{"formula": "isolated manganese adatom on the (0001) surface of ruthenium subjected to 1.5% tensile biaxial strain", "xc": "r2SCAN+rVV10", "nearest-neighbor Ru distance at the saddle point of the minimum-barrier hop [Å]": 2.49, "height h at the TS of the most favorable hop, above the top atom of the clean surface [Å]": 2.01, "Bader charge at the transition state of the lowest-barrier hop [e]": 0.58, "Hirshfeld spin moment (absolute value) of the diffusing adatom at the top of the lowest hopping barrier [μ_B]": 4.55}